Computed values

Calculations on substitutional Ni on the Si sublattice paired with a single Si vacancy in NiSi2 (nickel disilicide) in Fm-3m with RPBE (remark: not checked against measurements; which defect holds an off-stoichiometry is unsure) yield a complex binding energy for Si vacancy and Ni on Si's site (energy cost of separating the pair) of -0.08 eV.
With r2SCAN, we obtain for a pair made of a W substitutional on In and a F interstitial defect (W_In–F_i) in InGaZnO4 (IGZO) in P2/m (with its cations ordered, in its lowest form at each charge) (remark: the supercell may bias an open shell's anisotropy; not checked against measurements) a linear strain dependence of the formation energy under in-plane biaxial tension on (001), defect charge +1, Fermi level pinned at the valence band edge of 12 meV/% and a first derivative of the defect formation energy with respect to tensile strain, [100] uniaxial stress, q = +1, Fermi level pinned at the top of the valence band of -8 meV/%.
With r²SCAN with a full core hole, we obtain for an O atom (neighbours Ga at 1.86 Å (which has 4 O), Ga at 1.92 Å (5 O), In at 2.14 Å (6 O)) in amorphous In-Ga oxide (In:Ga = 3:1) (defect-free, quenched sample 2, 1 eV broadening, energy scale calibrated to ZnO's measured peak) (remark: such values missed their lab check; a learned potential made the glass) a leading-edge position of the O K-edge XAS at σ_abs = 0.25 Mb of 531.79 eV, a center of mass of the O K-edge XAS spectrum between 528 and 548 eV of 539.21 eV, a X-ray absorption peak energy E_p (O K edge, 1st of 4 peaks) of 533.4 eV, an O K-edge absorption peak energy (2nd of 4 peaks) of 539.3 eV, an O K-edge absorption peak energy (3rd of 4 peaks) of 541.5 eV and an O K-edge XANES peak energy (peak 4 of 4) of 544.3 eV.
With r²SCAN-D4//ωB97X-D3(BJ), we obtain for gaseous W(PF3) (name: (trifluorophosphine)tungsten) (remark: not checked against measurements; includes a large, rough spin-orbit shift; a ground state's spin is unsure) a VIE of 7.37 eV and an adiabatic ionisation energy of 6.95 eV.
Calculations on the reaction Si3H8(g) → Si2H5* + SiH3* (dissociative adsorption; Si2H5 goes to the Ge atom and SiH3 to the Si atom) at the two atoms of one dimer (bare Si and bare Ge) on otherwise H-covered Si(001)-2×1 (2.36 nm² cell) with r²SCAN+rVV10 (remark: this method missed its lab check on barriers) yield a ΔE‡ (from the adsorbed state) of 0.39 eV, an energy of the transition state above the separated reactants of -0.22 eV, a reverse reaction barrier of 2.30 eV and an E_a,overall (largest energy increase from any state to a later one) of 0.39 eV.
Calculations on the gas-phase electron-impact dissociative ionization e + Ni(CO)2(OH2) → Ni(CO)(OH2)⁺ + CO + 2e with CCSD(T)//ωB97X-D3(BJ) (remark: not checked against measurements; a large triples correction) yield a minimum energy thermochemically required for the reaction at 0 K of 8.24 eV.
With r²SCAN on r²SCAN+rVV10 geometries, we obtain for a surface Al atom (bonded to 9 Al, and to O of the adsorbate; 0.3 Å above the adsorbate-free surface's top heavy atom) beside intact adsorbed MeOH on pristine aluminum (111) substrate (coverage 0.91 per nm²) a ground-state partial charge on Al from Bader analysis of 0.52 e and an atoms-in-molecules (AIM) charge on Al with the core vacancy present and its charge counted of -0.74 e.
With r²SCAN ΔSCF on r²SCAN+rVV10 geometries, we obtain for a C atom (bonded to 2 H, C and Ga) of intact adsorbed GaEt3 on bare TiN(100) (coverage 0.86 per nm²) (remark: its lab check passed, but had no case like this; the hole is probably overscreened in this small cell) a C 1s binding energy (referenced to the Fermi level, calibrated to one measured line) of 284.79 eV.
With r²SCAN on r²SCAN+rVV10 geometries, we obtain for a free-standing (112) film of 8 cation layers cut from tetragonal (P42/nmc) ZrO2 (indexed on a 3.6 × 3.6 × 5.2 Å cell, with 3 HF taken up on each face per 37 Å² cell) (remark: not checked against measurements) a bulk energy of the parent phase with respect to monoclinic P21/c bulk of 79.8 meV per cation.
Calculations on cation-codoped polar orthorhombic HfO2 containing Ga (12.5% of cation sites) and Nb (12.5% of cation sites) (stress-free, one quasi-random Hf24Ga4Nb4O64 cell) with LDA yield a tr(ε^S)/3 (static, relative) of 24.1, a static k value along the long a-axis at fixed strain of 20.2, a static dielectric constant along b at fixed strain of 26.8 and a κ along the polar axis c (static, fixed strain) of 25.2.
With r2SCAN, we obtain for a pair made of an Al substitutional on Si and an Al substitutional on Si (Al_Si–Al_Si) in sinoite (disilicon dinitride oxide) (charge -1, C1 symmetry, atom: the defect's Al, with 1 O and 3 N as neighbours) a highest single-atom vibrational wavenumber with all other atoms frozen of 592 cm^-1, a single-atom vibrational frequency along the axis of intermediate stiffness with all other atoms frozen of 526 cm^-1 and a ν̃_E (softest axis, all other atoms fixed) of 448 cm^-1.
Calculations on gaseous Ge(dmamp)2 (name: bis(1-dimethylamino-2-methyl-2-propoxo)germanium) with ωB97M-V//ωB97X-D3(BJ) yield a Ge 4p character of the orbital vacated on vertical ionization of 24 %, a Ge 4s character of the orbital vacated on vertical ionization of 22 %, a N 2p character of the orbital vacated on vertical ionization of 19 %, an O 2p character of the orbital vacated on vertical ionization of 17 %, a C 2p character of the orbital vacated on vertical ionization of 8 % and a H 1s character of the orbital vacated on vertical ionization of 5 %.
Calculations on an O atom (bonded to 2 Ga and 2 Zn; 3.59 Å from the defect) at an O vacancy (charge 0; the missing O was bonded to 2 In and 1 Ga; nearest metals In at 1.6 Å, Ga at 1.9 Å, In at 2.0 Å, Ga at 3.2 Å and Ga at 3.2 Å) in a-InGaZnO (In:Ga:Zn = 1:3:2) with LAK on r²SCAN geometries (remark: such values missed their lab check; a learned potential made the glass) yield a ¹⁷O quadrupolar coupling constant C_Q of -2.04 MHz.
With RPBE//r²SCAN+rVV10, we obtain for initially bare Cu(111), after adsorbing 9.1 I per nm² (0.66 nm² cell) (remark: a rebuilt layer, which a real surface needn't reach; r2SCAN+rVV10 missed its lab check on level shifts) a WF of 6.03 eV and a shift in work function (ΔΦ) caused by the surface modification of 1.37 eV.
Calculations on an isolated pair of neutral Mg and Rh atoms (lowest electronic state found, head-on collision, by centre-of-mass energy) with scalar-relativistic r²SCAN (remark: not checked against measurements) yield an apsis of the collision at 1000 eV of 0.507 angstrom and an apsis of the collision at 3000 eV of 0.3374 angstrom.
Calculations on an O vacancy defect (v_O) in bixbyite indium oxide in Ia-3 (charge 0) with r2SCAN (remark: this charge is never the stable one in HSE06; the vacancy's electrons may be shared out unevenly) yield a q_Bader(In) for one atom 2.1 Å from the defect center of 1.52 e, a q_Bader(In) for one atom 2.2 Å from the defect center of 1.67 e, a mean QTAIM charge q(In) of 2 atoms 2.3 Å from the centre of the defect of 1.75 e, a mean QTAIM charge q(O) of 3 atoms 2.7 Å from the centre of the defect of -1.27 e, a q_Bader(O) for one atom 2.8 Å from the defect center of -1.27 e and a q_Bader(O) for one atom 2.9 Å from the defect center of -1.28 e.
Calculations on crystalline InGaZnO4 (R3m) at a substitutional Se doping level of 1.4×10²¹/cm³ (O-site fraction 2.78%) (crystal with Ga and Zn in separate layers, periodic array of neutral dopants, site beside 1 Ga and 3 Zn, at the undoped r2SCAN lattice, site symmetry m, no spin-orbit coupling) with LAK on r²SCAN geometries (remark: not checked against measurements; another form is close in energy, and other methods may prefer it; the valence band edge is ill-defined) yield a computed mean energy of the Se p level in the gap (above the valence band edge) of 0.27 eV, a computed bottom of the Se p level in the gap (above the valence band edge) of 0.04 eV, a computed top of the Se p level in the gap (above the valence band edge) of 0.49 eV, an electron filling of the selenium p level in the bandgap of 100 % and a share on Se of the Se p level in the gap of 31 %.
Calculations on C at the asymmetric 82° grain boundary (-1 3 -2)/(-1 0 1) in C54 TiSi2 (lowest arrangement found, 4.97 solute atoms per nm², with a the shortest axis and c the longest) with r²SCAN + Landauer transport (remark: this method missed its lab check on pure metals' clean boundaries) yield a change in specific resistance relative to the clean grain boundary of 0.54 fΩ m², a RA of 2.55 fΩ m², an average electron reflection coefficient, incident from the (-1 3 -2) grain of 61.4 %, an average electron reflection coefficient, incident from the (-1 0 1) grain of 62.4 % and a Landauer conductance per unit cross-sectional area of 0.2428 ×10¹⁵ S/m².
Calculations on Y-doped wurtzite Al0.75Sc0.25N with Y on 16.7% of cation sites ((0001) film at 0% biaxial strain, one quasi-random Al28Sc12Y8N48 cell) with r2SCAN (remark: not checked against measurements) yield a static dielectric constant perpendicular to c at fixed strain of 10.36 and a clamped static relative permittivity along the c axis of 14.39.
Calculations on gaseous SiI(NMe2)2⁻ (singlet, anion of: bis(dimethylamido)iodosilicon) with ωB97X-D3(BJ) yield a zero-point vibrational energy of 4.528 eV.
With ωB97M-V//ωB97X-D3(BJ), we obtain for gaseous HfCl4(NCMe) (name: (acetonitrile)tetrachlorohafnium) a Cl 3p character of the orbital vacated on vertical ionization of 99 % and a root-mean-square (RMS) radius of the orbital from which the electron is removed in vertical ionization of 2.2 angstrom.
With PBEsol on r²SCAN geometries, we obtain for a W substitutional on Al (W_Al) in Ta2AlC in P63/mmc (remark: not checked against measurements) a solution energy of W relative to bulk W and bulk Al of 1.52 eV.
Calculations on anatase TiO2 with 4 Al for Ti and 2 O vacancies in 8 formula units (lowest arrangement found, stress-free, space group P1, the ideal anatase cell's axes a ≤ b) with r²SCAN+rVV10 (remark: not checked against measurements; the anatase cell is probably only metastable; the anatase cell is partly reconstructed; an anion lies between two sites, so this means little; includes local shifts around the defects) yield an average polar displacement of Ti along a of 0.008 angstrom, an average Ti polar off-centering along b of 0.246 angstrom, a polar displacement parallel to c averaged over titanium sites of 0.151 angstrom and an ionic polarization P_ion (nominal charges) of 39.2 μC/cm2.
With rev-vdW-DF2//r²SCAN+rVV10, we obtain for bis(cyclopentadienyl)dimethylhafnium adsorbed on a full inhibitor layer of aniline (bound by aniline → C6H6N* + ½ H2; 2.0 per nm²), less one molecule per cell, on bare W(110) (1.48 nm² cell) (remark: not checked against measurements) an E_ads of the molecule (negative = bound) of -1.53 eV.